First-principles data

## amorphous InGaZnO4 generated with a cooling rate of 3 K/ps, In atom (bonded to 4 O; to 5 O without the defect; 3.42 Å from the defect) at an O vacancy holding two H (charge 0; as two H on metals; the missing O was bonded to 1 In, 1 Ga and 2 Zn; nearest metals Ga at 1.9 Å, Zn at 2.2 Å, In at 2.4 Å, Zn at 2.5 Å and Ga at 3.5 Å)
r2SCAN results
remark: not checked against measurements; a learned potential made the glass; with the core hole its sign may differ
initial-state In 1s binding-energy shift (relative to its element's mean in the defect-free film): -0.06 eV
initial-state In 1s binding-energy shift (relative to the same atom without the defect): 0.08 eV